First-principles data

compound	symmetry	system	functional	remark	result	lab value
KMgAlF6	Imma	-	r2SCAN	without LO-TO splitting	highest phonon wavenumber at q = 0 (without LO–TO splitting) 652 1/cm	-
double perovskite Ba2MgTeO6	-	-	r2SCAN	-	largest principal effective mass of holes 2.12 m₀; splitting between the top two valence bands at the VBM 0.00 eV; minimum vertical separation between the two lowest conduction bands near the CBM 2.77 eV; closest approach in energy of the top valence band to the next lower band around the VBM 0.00 eV; splitting between the spin-up and spin-down conduction band minima 0.00 eV; depth of the highest opposite-spin valence state below the valence band maximum 0.00 eV	-
ThCr2Si2-type ScCo2Si2	-	-	r2SCAN	-	mass per unit volume 5.43 g/cc; energy relative to competing phases -59 meV atom⁻¹; atomisation energy per atom 5.28 eV/atom; density of states at the Fermi energy 0.42 per eV per atom	-
barium fluoroberyllate	No. 141	-	r²SCAN+rVV10	without LO-TO splitting	highest phonon wavenumber at q = 0 (without LO–TO splitting) 820 1/cm	-
TiGeSb	No. 129	-	r2SCAN	-	heat of formation -0.4 eV/atom	-
cobalt phosphosulfide	No. 31	temperature: 300	Boltzmann equation in r²SCAN	-	r2SCAN direction-averaged lattice thermal conductivity κL at room temperature 64.9 W/m-K	-
Th2ReTcAl2	No. 12	-	r²SCAN+rVV10	-	heat of formation -0.3 eV/atom	-
CsCd4As2I3	No. 115	carriers: electrons	a calculation of masses (PBEsol's bands fitted to HSE06's, without spin-orbit coupling)	-	smallest principal electron effective mass (HSE06) 0.15 m₀; me* (HSE06, heaviest direction) 0.22 m₀; conduction-band DOS effective mass from HSE06 0.16 m₀; assured electron DOS mass mde calculated with the HSE06 hybrid functional 0.16 m₀; HSE06 conduction-band complexity factor 1.0; assured HSE06 conduction-band complexity factor 1.0	-
ZnHf2N3	No. 160	-	PBEsol	-	mass per unit volume 10.94 g/cc; density of states at the Fermi energy 0.19 per eV per atom	-
Cd2Sb3I	No. 15	-	r²SCAN+rVV10	-	atomic volume 33 Å^3/atom	-
LaB2N3	No. 8	temperature: 300	Boltzmann equation in r²SCAN	-	r2SCAN direction-averaged lattice thermal conductivity κL at room temperature 24.5 W/m-K; lattice contribution to the thermal conductivity along the least conducting axis at room temperature, calculated by solving the BTE with the r²SCAN functional 20.83 W/m-K; lattice thermal conductivity anisotropy ratio κ_max/κ_min at room temperature (BTE, r2SCAN) 1.35; r2SCAN Boltzmann-equation mean phonon linewidth relative to frequency at room temperature 1.2 %; fractional contribution of intermode tunnelling to κph at room temperature from the phonon Boltzmann equation in r2SCAN 1 %	-
Cs2TiGe3O9	R32	-	r²SCAN+rVV10	-	theoretical Eg 3.9 eV	-
Ba3Ho4O9	No. 167	-	r2SCAN	4f moments left out	net spin moment 0.0 μB/atom	-
TiVH2	No. 10	-	r2SCAN	-	mass per unit volume 4.81 g/cc; energy relative to competing phases 100 meV atom⁻¹; atomisation energy per atom 3.82 eV/atom; density of states at the Fermi energy 0.55 per eV per atom	-
K2CuVSe4	Fddd	-	r2SCAN	-	net spin moment 0.0 μB/atom	-
Lu2ZrF10	No. 4	-	r2SCAN	-	mass per unit volume 5.01 g/cc; atomisation energy per atom 5.99 eV/atom	-
BaPd2H3	Cmmm	-	r2SCAN	-	mass per unit volume 6.37 g/cc; atomisation energy per atom 3.32 eV/atom; density of states at the Fermi energy 0.109 per eV per atom	-
CaLaSnH	P4/nmm	-	r2SCAN	-	mass per unit volume 5.01 g/cc; energy relative to competing phases 86 meV atom⁻¹; atomisation energy per atom 3.64 eV/atom; density of states at the Fermi energy 0.06 per eV per atom	-
BiSCl	Pnma	-	r2SCAN	-	theoretical smallest direct gap 2.25 eV	band gap = 1.89 eV (SbSI type)
NaLi2Ni2N2	No. 65	-	r²SCAN+rVV10	-	atomic volume 12 Å^3/atom	-
Na2TeI2Cl4	No. 58	-	r²SCAN+rVV10 with independent particles and HSE06's gap	-	independent-particle electronic dielectric constant 5.65; spread of the absorption onset energy E_onset between polarisations 0.92 eV; maximum theoretical power conversion efficiency (PCE) of a solar absorber layer 500 nm thick 20.9 %; linear absorption coefficient at a wavelength of 589 nm 22.70 per μm	-
GaAsH2Cl2	No. 44	-	r²SCAN+D4	-	heat of formation -0.6 eV/atom	-
polonium dioxide	No. 164	-	r²SCAN+D4	-	mass per unit volume 8.38 g/cc; energy relative to competing phases 369 meV atom⁻¹	PoO2 (cubic, Fm-3m): density = 8.9 g/cm³ (298 K)
barium metaniobate	No. 162	-	rev-vdW-DF2	-	heat of formation -3.0 eV/atom	-